At the TASK level, N on Si's site near the interface of pseudomorphic Si0.75Ge0.25 on Si(001) (2.4 Å deep in Si0.75Ge0.25, measured from interface 1, 4-fold coordinated by Si) (remark: one site in one model; one charge is only metastable; the same calculation in HSE06 missed its lab check) shows a thermodynamic charge-state transition energy (+1/0) from the valence band top of Si0.75Ge0.25 of -0.11 eV. According to binary-encounter-Bethe (BEB) theory on G0W0 levels//ωB97X-D3(BJ), gaseous AsH2I (name: iodoarsine) (remark: not checked against measurements) has a total electron impact ionisation cross-section at 10 eV of 0.170 Å², a total electron impact ionisation cross-section at 12 eV of 1.23 Å², a total electron impact ionisation cross-section at 15 eV of 3.26 Å², a total electron impact ionisation cross-section at 20 eV of 6.01 Å², a total electron impact ionisation cross-section at 30 eV of 9.18 Å² and a total electron impact ionisation cross-section at 50 eV of 10.8 Å².